Calculated properties

| formula | symmetry | case | method | remark | result |
|---|---|---|---|---|---|
| MoS₃TeW | Pm | - | evGW0@r2SCAN | - | calculated minimum direct band gap 1.757 eV |
| cinnabar-type mercury selenide | P3₂21 | B_Hg center, substituted fraction x = 1/12 | TASK | - | calculated electronic gap between occupied and empty levels 0.000 eV |
| V3C2 | R-3c | neutral H interstitial, 40-atom cell, V-rich | r²SCAN | - | formation energy E_f -0.12 eV |
| calcium pyrotantalate | Fd-3m | S_O center (next to 2 Ta), substituted fraction x = 1/28 | r²SCAN | - | energy of substitution 4.69 eV |
| MgAu3Cu | C2/c | neutral Au-on-Mg antisite, 30-atom cell, from the pure elements | HSE | doubtful: it includes the strain energy of another functional's geometry | formation energy E_f 1.33 eV |
| LaMg₂Zn₂ (100) surface | I4/mmm | film thickness 6.5 Å | r2SCAN+SOC | - | specific surface energy 1.00 J/m^2 |
| IrPd₂Sn₄ | - | (10-11) film, around 11 Å in thickness, indices relative to the ordered structure's axes | r²SCAN | - | density of states N(E) averaged over approximately E_F ± 0.2 eV 0.497 states/eV per atom |
| Cd₃MgS₃Se (11-20) surface | P3m1 | film thickness 10.4 Å | GGA-PBEsol | - | valence band maximum below the vacuum level 5.95 eV |
| AsPSc₂ | P6₃/mmc | v_Sc⁰ center, 32-atom supercell | LDA | - | density of states N(E) averaged over approximately E_F ± 0.4 eV 0.322 states/eV per atom |
| TaNbInC | P-6m2 | - | HSE | - | density of states N(E) averaged over approximately E_F ± 0.2 eV 0.336 states/eV per atom |
| Ba2PtZn3Ga4 | P-4m2 | - | r2SCAN+SOC | - | density of states N(E) averaged over approximately E_F ± 0.4 eV 0.439 states/eV per atom |
| Nb₂Ru (001) surface | I4/mmm | film thickness 9.6 Å | r²SCAN | - | nearest-neighbor distance averaged over all atoms 2.694 angstrom; slab thickness between the outermost nuclei 7.741 angstrom; minimum nearest-neighbour distance 2.658 angstrom |
| BiSbTe₃ | - | sheet | PBE0@PBE | - | EA 3.97 eV |
| MoN₃Y | P2₁/m | - | PET-OMAD-S (machine-learned potential) | - | ΔH_f -1.02 eV atom⁻¹ |
| In₄SSe₃ | P6₃mc | Bi_Se center (site 3 of 3), substituted fraction x = 1/18 | PET-OMat-S+D3(BJ) (machine-learned potential) | - | energy of substitution 2.03 eV |
| K2PtCl6-type rubidium hafnium chloride | - | Ta_Hf center, substituted fraction x = 1/4 | DD-PBE0 | doubtful | calculated largest eigenvalue gap in the neighborhood of the Fermi level 3.347 eV |